crystal  functional  remark  harmonic-oscillator adsorption free energy at 10 Pa, 200 °C [eV]  harmonic-oscillator adsorption free energy at 10 Pa, 300 °C [eV]  harmonic-oscillator adsorption free energy at 10 Pa, 400 °C [eV]
CH3CH2CHCH2* on Mo(110)  r2SCAN+rVV10//rev-vdW-DF2  the same calculation in rev-vdW-DF2 missed its lab check on binding energies  -0.86  -0.58  -0.30
SiBr3CH3 on Si-terminated tetragonal MoSi2(112)  rev-vdW-DF2  this method missed its lab check on binding energies  0.76  1.02  1.27
CH3C(O)NCH2 adsorbed on Ru(10-15)  RPBE//rev-vdW-DF2  the same calculation in rev-vdW-DF2 missed its lab check on binding energies  -0.70  -0.41  -0.13